{"compound": "GaZnHgP2", "space_group": "P2/m", "method": "PBE", "mean bond length between the P site and its 2 nearest neighbours [Å]": 2.370}